Computed values

At the PBEsol ΔSCF on r²SCAN+rVV10 geometries level, a Hf atom (bonded to 4 Cl, and to 2 Pt of the surface) of intact adsorbed HfCl4 on clean (111) surface of platinum (at a coverage of 0.94/nm²) (remark: not checked against measurements; less sure for a transition metal in a compound) shows a Hf 4f7/2 BE shift from Hf with 4 bonded Cl neighbors in HfCl₄ vapor (WF of the adsorbate-free surface added) of -2.51 eV.

According to r²SCAN ΔSCF on r²SCAN+rVV10 geometries, a surface Hf atom (bonded to 6 O, and to F of the adsorbate; 3.3 Å below the adsorbate-free surface's top heavy atom) beside intact adsorbed CH2F2 on OH-terminated amorphous HfO₂ (6.7 OH nm⁻²) (at a coverage of 0.84/nm²) (remark: its lab check passed, but had no case like this; one small patch, and a learned potential made the glass; less sure for a transition metal in a compound) has a XPS chemical shift of Hf 4f7/2 from the substrate component of 0.34 eV, a Hf 4f7/2 BE shift from the substrate line (initial-state part only) of 0.22 eV and a core-hole screening contribution to the Hf 4f7/2 BE shift relative to the substrate signal of 0.12 eV.